Calculated properties

formula; symmetry; method; average distance from the O site to its 4 nearest neighbors [Å]
MgCdZn2O4; Cm; DFT-PBEsol; 2.035